First-principles data

Crystal & Space group & Case & Method & Remark & Result \\
\hline
Ag3Ta4S8 & P63mc & element: Ag, temperature: 600, vacancies: 0 & PET-MAD corrected by r2SCAN, by classical dynamics & - & log₁₀ D*_Ag (600 K, perfect crystal, value or upper limit) -4.75 log₁₀ of cm²/s; Arrhenius barrier E_act for Ag diffusion in the ideal crystal, by MD with a DFT-corrected force field 0.15 eV \\
AgMoS4Ta & P2/m & - & PET-MAD corrected by r2SCAN+rVV10, by classical dynamics & an upper limit & log₁₀ D*_Ag (600 K, perfect crystal, value or upper limit) -8.14 log₁₀ of cm²/s \\
AgSe6Ta3 & Cmc21 & element: Ag, temperature: 600, vacancies: 0 & PET-MAD corrected by r2SCAN, by classical dynamics & - & log₁₀ D*_Ag (600 K, perfect crystal, value or upper limit) -4.89 log₁₀ of cm²/s; Arrhenius barrier E_act for Ag diffusion in the ideal crystal, by MD with a DFT-corrected force field 0.27 eV \\
Ag4Hf3S8 & P4332 & element: Ag, temperature: 600, vacancies: 0 & PET-MAD corrected by r2SCAN+rVV10, by classical dynamics & - & log₁₀ D*_Ag (600 K, perfect crystal, value or upper limit) -5.32 log₁₀ of cm²/s; log10 partial ionic conductivity of silver at 600 K with no defects introduced (DFT-corrected force-field MD, value or upper bound) -0.51 S/cm; Arrhenius barrier E_act for Ag diffusion in the ideal crystal, by MD with a DFT-corrected force field 0.25 eV \\
Ag2S & P43212 & element: Ag, temperature: 600, vacancies: 0 & PET-MAD corrected by r2SCAN, by classical dynamics & - & log₁₀ D*_Ag (600 K, perfect crystal, value or upper limit) -4.74 log₁₀ of cm²/s; Arrhenius barrier E_act for Ag diffusion in the ideal crystal, by MD with a DFT-corrected force field 0.13 eV \\
Ag7Te4 & P1 & element: Ag, temperature: 600, vacancies: 0 & PET-MAD corrected by r2SCAN+rVV10, by classical dynamics & - & log₁₀ D*_Ag (600 K, perfect crystal, value or upper limit) -4.84 log₁₀ of cm²/s; Arrhenius barrier E_act for Ag diffusion in the ideal crystal, by MD with a DFT-corrected force field 0.17 eV \\
AgHf3S6 & P-31m & element: Ag, temperature: 600, vacancies: 0 & PET-MAD corrected by r2SCAN+rVV10, by classical dynamics & - & log₁₀ D*_Ag (600 K, perfect crystal, value or upper limit) -6.21 log₁₀ of cm²/s; Arrhenius barrier E_act for Ag diffusion in the ideal crystal, by MD with a DFT-corrected force field 0.46 eV \\
Ag2CdS4Sn & Pm & - & PET-MAD corrected by r2SCAN+rVV10, by classical dynamics & an upper limit & log₁₀ D*_Ag (600 K, perfect crystal, value or upper limit) -8.39 log₁₀ of cm²/s \\
AgMoS4V & Cmcm & element: Ag, temperature: 600, vacancies: 0 & PET-MAD corrected by r2SCAN+rVV10, by classical dynamics & - & log₁₀ D*_Ag (600 K, perfect crystal, value or upper limit) -4.63 log₁₀ of cm²/s; log10 partial ionic conductivity of silver at 600 K with no defects introduced (DFT-corrected force-field MD, value or upper bound) 0.04 S/cm; Arrhenius barrier E_act for Ag diffusion in the ideal crystal, by MD with a DFT-corrected force field 0.19 eV \\